the reaction BH2Cl* → BH2* + Cl* on Rh(111) was studied in harmonic transition-state theory on RPBE//rev-vdW-DF2, where its log10 of the forward rate constant in s⁻¹ (200 °C) equals 7.3, its log10 of the forward rate constant in s⁻¹ (300 °C) equals 8.2, its log10 of the forward rate constant in s⁻¹ (400 °C) equals 8.9, its log10 of the backward rate constant in s⁻¹ (300 °C, per site at unit coverages) equals 6.0 and its log10 of the reaction probability per collision from the gas (300 °C) equals 0.0.